Computed values

near-interfacial V_O in an amorphous HfO2/Al2O3 bilayer, both layers amorphous, within a-Al2O3, 5.0 Å beyond interface 1, first shell of 3 Al by hybrid DFT (HSE06) (remark: one site in one model; a metastable level; includes a wider rearrangement of the stack; a lower state of another sort isn't counted; not converged with the cell's size; an unsure charge correction; a lower structure may be missing; this method missed its lab check) → ε(+2/+1) − E_VBM, a-HfO2 3.84 eV, trap depth below the conduction band of amorphous HfO2, +2/+1 transition 1.72 eV, ε(+2/+1) − E_VBM, a-Al2O3 3.80 eV, trap depth below the conduction band of amorphous Al2O3, +2/+1 transition 1.64 eV
an O vacancy near the interface of amorphous HfO2 on amorphous SiO2, 1.5 Å into the amorphous SiO2 from interface 1 by TASK (remark: one site in one model; a metastable level in HSE06; the same calculation in HSE06 missed its lab check) → ε(+2/+1) − E_VBM, a-HfO2 3.33 eV, ε(+1/0) − E_VBM, a-HfO2 2.49 eV